First-principles data

We ran r2SCAN on the (110) surface of Cu16GaB15Se32 [I-4] and found that its surface energy σ is 0.29 J/m2.